DFT results

## triclinic Ti<sub>5</sub>Pb<sub>5</sub>O<sub>14</sub> in #1
r2SCAN+U results
remark: the crystal is unstable
O<sub>2</sub> release energy: 3.41 eV per molecule

## TiNiTeO₆ in No. 102, species: O2
r2SCAN+U results
O<sub>2</sub> release energy: 2.82 eV per molecule
weight fraction released as O<sub>2</sub> in the first step: 4.2 %

## cubic Ir<sub>6</sub>Ca<sub>4</sub>O<sub>19</sub> in #197
r2SCAN results
remark: the crystal is unstable
O<sub>2</sub> release energy: -2.02 eV per molecule